Simulation summary

Within r²SCAN+rVV10, Bi2MnCa (#129) is found to have a first-neighbor distance r(Mn–Bi) of 2.85 Å, a nearest-neighbour Bi–Bi distance of 3.16 Å and a first-neighbor distance r(Ca–Bi) of 3.39 Å.